Calculated properties

When a carbon–yttrium defect pair (C<sub>O</sub>–Y<sub>Al</sub>) in sapphire (Al<sub>2</sub>O<sub>3</sub>) (charge 0, spin 1, about C1 symmetry, nucleus: Al with 5 O at 1.84 to 2.02 Å and 1 C at 2.10 Å, 2.1 Å from the atom with the most spin) is calculated with HSE06, the aluminum-27 nuclear quadrupole coupling eQV_zz/h is -3.98 MHz, the η<sub>Q</sub> is 0.64, the Voronoi atomic spin population ρ is 0.058 electrons, the atomic s spin population ρ<sub>s</sub> (PAW sphere) is 0.007 electrons, the net p-electron spin within the atom's projector augmented-wave sphere is 0.018 electrons and the integrated d spin density inside the atomic PAW sphere is 0.013 electrons.

When an O atom (neighbours In at 2.09 Å (which has 5 O), In at 2.21 Å (6 O), In at 2.27 Å (6 O), In at 2.28 Å (6 O)) in a-In–Ga–Zn–O with cation ratio In:Ga:Zn = 4:2:3 (defect-free, quenched sample 5, 1 eV broadening, energy scale calibrated to ZnO's measured peak) is calculated with LAK with a full core hole on r2SCAN geometries (remark: not checked against measurements; a learned potential made the glass), the O K-edge XANES peak height (absolute cross section, peak 1 of 4) is 0.74 Mb, the O K-edge absorption cross section at the 2nd of 4 peaks is 0.72 Mb, the σ<sub>peak</sub> (O K-edge XAS, peak 3 of 4) is 0.77 Mb and the absolute height of the 4th of 4 oxygen K-edge XAS peaks is 0.35 Mb.

When an O atom (neighbours Ga at 1.85 Å (which has 4 O), Ga at 1.86 Å (5 O), Ga at 1.92 Å (5 O)) in amorphous Ga-Zn oxide (Ga:Zn = 5:1) (defect-free, quenched sample 5, 1 eV broadening, energy scale calibrated to ZnO's measured peak) is calculated with r2SCAN with half a core hole (remark: not checked against measurements; a learned potential made the glass), the O K-edge XANES peak height (absolute cross section, peak 1 of 3) is 0.82 Mb, the O K-edge absorption cross section at the 2nd of 3 peaks is 1.09 Mb and the σ<sub>peak</sub> (O K-edge XAS, peak 3 of 3) is 0.92 Mb.

We ran HSE06 on r2SCAN geometries on an O atom (bonded to 1 In and 2 Ga; 3.04 Å from the defect) at an O vacancy holding one H (charge +1; as H on metal; the missing O was bonded to 2 In and 1 Ga; nearest metals Ga at 2.0 Å, In at 2.1 Å, In at 2.2 Å, In at 3.4 Å and In at 3.6 Å) in amorphous In-Ga oxide (In:Ga = 2:1) (remark: such values missed their lab check; a learned potential made the glass; includes a lasting rearrangement of the glass) and found that its ¹⁷O quadrupolar coupling constant C_Q is 6.36 MHz.

We ran harmonic transition-state theory on RPBE//rev-vdW-DF2 on Si<sub>3</sub>H<sub>8</sub>* → SiH<sub>3</sub>SiHSiH<sub>3</sub>* + H* on Co/Si-terminated CoSi(100) with 1.9 (Cp) per nm² already adsorbed (1.56 nm² cell) and found that its common logarithm of the rate constant of the back reaction in s⁻¹ per site, at 300 °C and unit coverages is 6.3 and its log₁₀ of the reaction probability per gas-surface collision at 300 °C, without blocking by the layer is 0.0.

When Si-O bond scission in Si(CH<sub>3</sub>)(OH)<sub>2</sub>-OSi(OH)<sub>3</sub> (low-k SiCOH cluster model) by aqueous HF<sub>2</sub>⁻ in the presence of NH<sub>4</sub>⁺ (3 further explicit waters, etchant at 1 mol/L, its parts already together, associative path) is calculated with ωB97M-V/C-PCM//B3LYP-D4 (remark: this method missed its lab check; in ωB97M-V/SMD it lies below a neighboring minimum, so is no barrier from that side), the ΔG‡ of TS4 (Si–O bond scission) measured from the separated reactants at 25 °C is 47.3 kJ/mol.

When HfSiO<sub>4</sub>/Si(001) interface with a nearby oxygen vacancy (2.9 Å into the amorphous HfSiO4 from interface 2, the lower (001) face of Si against HfSiO4, at a site bonded to 3 Hf) is calculated with HSE06 (remark: one site in one model), the net magnetic moment (spin only) in charge state +2 is 0.00 μB and the closest Hf–Hf distance across the vacancy at charge +2 is 3.36 Å.

We ran RPBE//r2SCAN+rVV10 on the ligand transfer F* + SiHCl(CH3)2 → H* + SiFCl(CH3)2, which hands H to a top Si atom (originally bonded to 3 O and 1 F) on amorphous SiO<sub>2</sub> surface with an F coverage of 4.1 nm⁻² (1.45 nm² cell) (remark: r2SCAN+rVV10 missed its lab check on barriers; one patch of a glass that a learned potential made; the surface is metastable, as it has a lower form) and found that its activation energy E<sub>a</sub>, referenced to the adsorbed state is 1.65 eV, its transition-state energy relative to the separated reactants is 1.95 eV, its energy barrier of the back reaction from the adsorbed products is 1.37 eV and its largest cumulative energy rise from any state to a later one on the reaction and desorption pathway is 1.95 eV.

We ran LC-ωPBE-D3(BJ)/SMD//B3LYP-D4 on the Si–N bond-breaking reaction in the etching of SiCN by aqueous OH⁻ with N(CH<sub>3</sub>)<sub>4</sub>⁺, modeled by the Si(CH<sub>3</sub>)(OH)<sub>2</sub>-NHSiH<sub>3</sub> cluster (3 further explicit waters, etchant at 1 mol/L, its parts already together, associative path) (remark: this method missed its lab check; ωB97M-V's Si-N barriers are far below those from measured etch rates) and found that its Gibbs free energy barrier at 25 °C (largest rise from the reactants or any preceding minimum) is 72.7 kJ/mol and its log₁₀(k<sub>TST</sub>/s⁻¹) per bond (25 °C, [preassociated etchant] = 1 M) is 0.1.

We ran r2SCAN on an ordered alloy formed by replacing 1 out of every 16 Ru atoms with Pd in Ru (P6<sub>3</sub>/mmc, No. 194) (neutral Ru15Pd cell of symmetry P-6m2, in tension along [0001], other stresses relaxed) (remark: run without spin, though a magnetic state lies lower at the highest stress) and found that its transverse strain ε_[2-1-10] under an applied tensile strain of 1% is -0.2 %, its transverse strain ε_[2-1-10] under an applied tensile strain of 2.5% is -0.5 %, its transverse strain ε_[2-1-10] under an applied tensile strain of 5% is -1.0 %, its transverse strain ε_[2-1-10] under an applied tensile strain of 7.5% is -1.4 %, its transverse strain ε_[2-1-10] under an applied tensile strain of 8.8% is -1.6 % and its transverse strain ε_[2-1-10] under an applied tensile strain of 10% is -1.9 %.

We ran harmonic transition-state theory on RPBE//rev-vdW-DF2 on the reaction Rh(hfac)(CO)2* → Rh(CO)2* + hfac* on Rh(111) precovered with 10.2 Si per nm² (1.57 nm² cell, hfac: hexafluoroacetylacetonate) (remark: the surface itself rearranges; may be too fast, as any rise to the separated fragments isn't counted) and found that its log₁₀ of the forward rate constant k<sub>f</sub> (s⁻¹) at 200 °C is 11.3, its log₁₀ of the forward rate constant k<sub>f</sub> (s⁻¹) at 300 °C is 11.6 and its log₁₀ of the forward rate constant k<sub>f</sub> (s⁻¹) at 400 °C is 11.8.

We ran PBE0-D3(BJ)/SMD//B3LYP-D4 on the conversion of HOCl and SiH(GeH<sub>3</sub>)<sub>3</sub> to HCl and Si(OH)(GeH<sub>3</sub>)<sub>3</sub> in an aqueous medium (undissociated molecules at 1 mol/L in pure water, no explicit solvent) (remark: checked against only a few measurements) and found that its reaction free energy at 25 °C is -306.7 kJ/mol.